{"compound": "HfSiO4", "space_group": "I41/amd", "system": "Sb on Hf's site, charge -2, spin 1/2, about D2d symmetry, nucleus: O with 1 Si at 1.65 Å and 2 Hf at 2.08 to 2.21 Å, 4.31 Å from the atom with the most spin, mean of 4 alike", "method": "r2SCAN on HSE06 geometries", "remark": "this charge is never the stable one; in a test radical the isotropic part was over 25% off the all-electron value", "isotropic part of the ¹⁷O hyperfine tensor [MHz]": -3.40, "anisotropic ¹⁷O hyperfine coupling constant b (A∥ = a + 2b) [MHz]": -0.34}
{"compound": "free-standing (0001) La2O3 slab (hexagonal, P-3m1) comprising 6 cation layers", "system": "indexed on a 3.9 × 3.9 × 6.1 Å cell, 2×2 cell, bare, doped with 1 Si for La and 1 N for O per 53 Å² cell, dopants in the second cation layer", "method": "r2SCAN+rVV10", "remark": "not checked against measurements; the k-mesh can miss a band edge", "ionization energy (IE) on the side nearer the dopant atoms [eV]": 5.39, "ionization energy at the surface far from the dopants [eV]": 4.99, "EA (surface nearest the dopants) [eV]": 1.71, "electron affinity (EA) at the face farther from the dopants [eV]": 1.32, "calculated energy gap (counting any surface states) [eV]": 3.68}
{"compound": "hydroxylated α-cristobalite SiO2(101) (single silanols, 4.9 OH/nm²)", "system": "band of the Si-O stretch of O bonded to Hf and Si (mixed with the Hf-O stretch of O bonded to Hf and Si; one mode per cell) at the reacting site after the step O-HfCl3* + MeOH → O-HfCl2(OMe)* + HCl (earlier: HfCl4 binds at O-H and loses Cl as HCl), 1.6 nm² cell", "method": "r2SCAN+rVV10", "remark": "the product may have lower forms", "average length of the bonds undergoing the stretching vibration [Å]": 1.611, "bond-parallel Cartesian force constant k∥ between the two bonded atoms [eV/Å²]": 25.1, "relative contribution of the named vibration to the band [%]": 41}
{"compound": "C transport along the coincidence interface of Cu(111) with TaN(0001) of WC type, Ta-terminated", "system": "matched at 4:3 surface cells, rotated by 30°, TaN strained by -0.6% and -0.6%", "method": "GGA-PBEsol", "remark": "the same calculation in r2SCAN missed its lab check; an idealized interface; some host atoms leave their sites in the lowest form", "E_seg relative to the most stable bulk Cu site (negative = bound) [eV]": -1.95}
{"compound": "diffusion of Co along the (10-12)[1-210] symmetric tilt GB in hcp Ru", "method": "r²SCAN", "remark": "this method missed its lab check", "relative energy of substitutional Co, referenced to the most stable Co state there [eV]": 0.00, "substitutional cobalt–ruthenium vacancy pair energy relative to the most stable cobalt state there [eV]": 1.43, "energy of interstitial or interstitialcy Co above the most favourable Co configuration there [eV]": 3.14}
{"compound": "reaction SiCl3F* → SiCl3* + F* on Si-terminated ZrSi2(021) (axes c < a < b)", "method": "rev-vdW-DF2", "remark": "not checked against measurements", "reaction energy for separately adsorbed reactants and products [eV]": -1.03}
{"compound": "hydroxylated rutile SnO2(110), with 4.7 terminal OH and 4.7 bridging OH per nm²", "system": "ordered monolayer of the aminosilane C10H17NSi (O-H* + R-SiMe2(NMe2) → O-SiMe2R* + HNMe2, R = phenyl), 2.33 molecules per nm², 1 per cell", "method": "optB88-vdW on rev-vdW-DF2 geometries", "remark": "not checked against measurements; sensitive to the slab's thickness", "average reaction energy per adsorbate (uncoated surface and gas as reference, negative = favourable) [eV]": -1.13}
{"compound": "antipolar orthorhombic (Pbca) Hf0.5Zr0.5O2 doped with 3.12 cat.% Be, charge-compensated by oxygen vacancies on 1.56% of the O sites", "system": "clamped to the polar phase's (001) plane at +2% biaxial strain, in its own lowest orientation, one quasi-random Zr16Hf15BeO63 cell", "method": "r2SCAN+rVV10", "average effective coordination number of O": 3.3, "mean bond length of oxygen atoms [Å]": 2.117}
{"compound": "CTi", "space_group": "Fm-3m", "system": "vacancy-mediated potassium diffusion, on Ti's site, paired with a vacancy of Ti", "method": "optB86b-vdW on r2SCAN geometries", "remark": "the same calculation in r2SCAN missed its lab check; an upper bound; a lower path may be missing", "extrinsic diffusion activation energy (fixed vacancy concentration) [eV]": 0.72}
{"compound": "diamond cubic Si", "space_group": "Fd-3m", "system": "Te on Si's site next to Te on Si's site, charge +1, spin 1/2, about C3v symmetry, nucleus: Si with 3 Si at 2.33 to 2.34 Å and 1 Te at 2.57 Å, with the most spin, mean of 3 alike", "method": "HSE", "remark": "probably depends on the cell's size; the isotropic part lacks core polarization", "²⁹Si isotropic hyperfine coupling constant [MHz]": -11.4, "anisotropic ²⁹Si hyperfine constant b (A∥ = a + 2b) [MHz]": -9.27}
{"compound": "4H-CSi", "space_group": "P6_3mc", "system": "complex formed by an aluminum dopant on a silicon site and a boron dopant on a carbon site, in its lowest form at each charge", "method": "DD-r2SCAN", "remark": "not checked against measurements", "lowest eigenvalue of the elastic dipole tensor in charge state 0 (positive for lattice expansion) [eV]": 2.7, "intermediate eigenvalue of the elastic dipole tensor in charge state 0 (positive for lattice expansion) [eV]": 16.3, "largest eigenvalue of the defect force-dipole tensor at charge 0 (positive when the defect expands the lattice) [eV]": 17.2}
{"compound": "hydroxylated β-Ga2O3(010) (5.8 terminal + 5.8 bridging OH per nm²) with adsorbed GeH4", "system": "coverage 0.73 per nm², intact", "method": "ωB97M-V//r2SCAN+rVV10", "remark": "not checked against measurements", "adsorbate binding energy Eb (more negative = stronger binding) [eV]": -0.37}